Simulation summary

Q: What does r2SCAN+rVV10 give for a shorted capacitor of polar (Pca21) Hf0.5Zr0.5O2 (001) between Mo(110) electrodes (8 cation planes thick, ordered alloy, bcc Mo strained to fit the film, abrupt single-domain model, polarization counted from cubic fluorite, with 1/2 O removed for each outermost cation at its top interface, polarized away from the top interface, at the interface that the polarization points away from) (remark: not checked against measurements)?
A: The interplanar distance from the film's interfacial cation layer to the nearest electrode plane is 2.68 Å, the vertical buckling in the electrode's terminating layer at the interface is 0.19 Å, the Bader charge summed over the near half of the electrode, per interface area is -0.16 e/nm², the average atoms-in-molecules (AIM) charge q(O) of the film's outermost oxygen is -1.26 e and the height of the film's outermost O atom relative to its last cation plane is 1.31 Å.

Q: What does r2SCAN+rVV10 give for a shorted metal-ferroelectric-metal structure of Pca2_1 Hf0.5Zr0.5O2(111) with Ru(0001) as top and bottom electrodes (6 cation planes thick, ordered alloy, hcp Ru strained to fit the film, abrupt single-domain model, polarization counted from cubic fluorite, with 1/2 F added for each outermost cation at its top interface, polarized away from the top interface, at the interface that the polarization points away from) (remark: not checked against measurements)?
A: The interplanar distance from the film's interfacial cation layer to the nearest electrode plane is 3.60 Å, the vertical buckling in the electrode's terminating layer at the interface is 0.11 Å, the Bader charge summed over the near half of the electrode, per interface area is 3.42 e/nm², the average atoms-in-molecules (AIM) charge q(F) of the film's outermost fluorine is -0.79 e, the average atoms-in-molecules (AIM) charge q(O) of the film's outermost oxygen is -1.18 e and the height of the film's outermost F atom relative to its last cation plane is 1.17 Å.